- initially clean Au(100) after adsorption of 17.8 H atoms per nm², 1.34 nm² surface cell: RPBE//r²SCAN+rVV10 (remark: a rebuilt layer, which a real surface needn't reach; r2SCAN+rVV10 missed its lab check on level shifts) WF 4.70 eV, work function change relative to the unmodified surface -0.15 eV
- adjacent Nb-on-W and O-on-Se substitution pair in suspended monolayer 2H-WSe2: r²SCAN+rVV10 (remark: not checked against measurements) binding energy (energy released on pairing) for neutral defects 0.20 eV
- the aqueous cleavage of the Si-Si bond of Si(SiH3)(OH)2-SiH3 (a cluster model of silicon) by water, 4 further explicit waters, in pure water, direct path with no adduct: LC-ωPBE-D3(BJ)/SMD//B3LYP-D4 (remark: this method missed its lab check) activation free energy at 25 °C (largest rise from the reactants or any earlier minimum) 102.1 kJ/mol, log10 of the reaction rate per bond in 1/s from the Eyring equation for pure water at 25 °C -5.1
- wurtzite AlN co-doped with Ga (16.7% of cation sites) and Lu (16.7% of cation sites), zero stress, one Al32Ga8Lu8N48 SQS supercell, best unconstrained minimum-energy path found for switching 48 f.u.: HSE06 on r²SCAN+rVV10 geometries calculated band-gap energy (at the transition state) 3.98 eV
- clean (100) face of silicon with p(2×2)-ordered buckled dimers, band of the C-C stretch of CH3 bonded to C (mixed with the rock of CH3 bonded to C; the highest in wavenumber of 3 such; 3 modes per cell) at the reacting site after the step Hf(NEtMe)4 → Hf(NEtMe)3* + NEtMe*, cell area 1.2 nm²: PBEsol (remark: not checked against measurements; the product may have lower forms; rough, from few k-points) infrared band strength per cell, summed over the two in-plane axes 14 km/mol
- OsSi (space group Pm-3m), free-standing 1.03 nm thick (100) film, 7 atomic layers, both faces Si-terminated, 300 K, current along [011]: RPBE on rescaled r²SCAN geometries (remark: not checked against measurements; functionals differ widely on its moments) ballistic conductance divided by width (G_b/W) 11.7 G₀/nm, ballistic electrical conductance divided by cross-section area 0.872 ×10¹⁵ S/m², area-normalized ballistic conductance relative to bulk 1.82, electrical conductivity normalized to the bulk value for the same constant relaxation time 0.780
- Ta self-diffusion along the Σ7 (321)[-111] symmetric tilt grain boundary in bcc Ta: PBEsol (remark: the same calculation in r2SCAN missed its lab check; metastable, as the host can rebuild around the defect) formation energy of the Ta self-interstitial atom (SIA) 1.61 eV
- clean Cu(100), C atom (in C2H5Zn; bonded to 3 H and C) of the adsorbed product of the step ZnEt2 → ZnEt* + Et*, 0.99 nm⁻² coverage: r²SCAN ΔSCF on r²SCAN+rVV10 geometries (remark: not checked against measurements; the product may have lower forms) C 1s core-level shift vs. C bonded to 3 H and C in gaseous DEZ (adsorbate-free surface work function added) -1.40 eV, initial-state part of the C 1s shift (relative to C bonded to 3 H and C in gaseous ZnEt2, after adding the adsorbate-free surface's work function) 0.38 eV, final-state (screening) part of the C 1s shift (relative to C bonded to 3 H and C in gaseous ZnEt2, after adding the adsorbate-free surface's work function) -1.78 eV
- the reaction Pt(CH3)3(Cp)* + H* → Pt(CH3)2(Cp)* + CH4* on Pt(111): harmonic transition-state theory on r²SCAN+rVV10//rev-vdW-DF2 (remark: the same calculation in rev-vdW-DF2 missed its lab check on barriers; an adsorbate's ring lies on the surface, and has nearly left its metal) base-10 logarithm of the per-site reverse rate constant in s⁻¹ at 300 °C and unit coverages -20.4
- rutile stannic oxide (space group P42/mnm, tetragonal), Rh on the Sn site, charge 0, spin 1/2, about D2h symmetry, nucleus: Sn with 6 O at 2.06 to 2.07 Å, 4.76 Å from the atom with the most spin, mean of 4 alike: DD-PBE0 on HSE06 geometries (remark: the isotropic part lacks core polarization) isotropic component of the tin-119 hyperfine tensor 1.24 MHz, ¹¹⁹Sn dipolar hyperfine coupling T (A∥ = a_iso + 2T) -0.27 MHz
- reaction HfCp(NH)Cl* → HfCpCl* + NH* on Hf/N-terminated HfN(100): harmonic transition-state theory on optB88-vdW//rev-vdW-DF2 (remark: the same calculation in rev-vdW-DF2 missed its lab check on barriers) log10 of the rate constant of the forward reaction in s⁻¹ at 200 °C -8.7, log10 of the rate constant of the forward reaction in s⁻¹ at 300 °C -4.8, log10 of the rate constant of the forward reaction in s⁻¹ at 400 °C -2.1, base-10 logarithm of the per-site reverse rate constant in s⁻¹ at 300 °C and unit coverages 8.0
- bond cleavage in adsorbed SiI4 yielding SiI3* + I* on the Mo/Si termination of tetragonal MoSi2(110): harmonic transition-state theory on rev-vdW-DF2 (remark: this method missed its lab check on barriers; the barrier may be too low, as DFT didn't follow the whole path) log10 of the rate constant of the forward reaction in s⁻¹ at 200 °C 9.3, log10 of the rate constant of the forward reaction in s⁻¹ at 300 °C 9.9, log10 of the rate constant of the forward reaction in s⁻¹ at 400 °C 10.3, base-10 logarithm of the per-site reverse rate constant in s⁻¹ at 300 °C and unit coverages 2.2, common logarithm of the reaction probability per molecule striking the surface from the gas at 300 °C 0.0
- CoSi2 (space group Fm-3m), interstitial O, under 1 bar each of H2O and H2, if no compound forms: RPBE on rescaled r²SCAN geometries (remark: not checked against measurements) log10 of the equilibrium concentration of dissolved O in atoms per host atom at 100 °C -22.8, log10 of the equilibrium concentration of dissolved O in atoms per host atom at 400 °C -13.0, log10 of the equilibrium concentration of dissolved O in atoms per host atom at 800 °C -8.3
- table salt (NaCl) (space group Fm-3m, cubic), fully relaxed (111)[11-2] shear deformation: PBEsol shear component of the Cauchy stress at an imposed shear strain of 1.4% 0.24 GPa, shear component of the Cauchy stress at an imposed shear strain of 3.5% 0.61 GPa, shear component of the Cauchy stress at an imposed shear strain of 7% 1.22 GPa, shear component of the Cauchy stress at an imposed shear strain of 10.5% 1.82 GPa, shear component of the Cauchy stress at an imposed shear strain of 14% 2.39 GPa, shear component of the Cauchy stress at an imposed shear strain of 17.5% 2.91 GPa
- surface reaction SiH3N(CH3)2_ad → SiH2N(CH3)2_ad + H_ad on Si-terminated WSi2(112) (tetragonal phase) in the presence of 14.5 coadsorbed F per nm², surface cell area 1.24 nm²: r²SCAN+rVV10//rev-vdW-DF2 (remark: the same calculation in rev-vdW-DF2 missed its lab check on clean surfaces' barriers; the layer has a lower arrangement that the search missed; the surface itself rearranges; the layer rearranges into a higher form than its reference, and a lower one may exist; may include a further rebuilding of the surface; any barrier to entering the layer is left out) E_TS relative to the gas-phase reactant -0.09 eV
- fluorinated monoclinic HfO2(001) surface with 7.6 bridging F atoms per nm², Si atom (bonded to 4 H) of intact adsorbed SiH4, 0.95 nm⁻² coverage: r²SCAN on r²SCAN+rVV10 geometries (remark: one of several forms of this termination; the surface is metastable, as it has a lower form) ground-state q_Bader(Si) 2.60 e, final-state Bader charge of Si, including the core-hole charge 1.77 e, Bader electrons gained by the adsorbate upon core-hole creation (overestimates the charge transfer) 0.12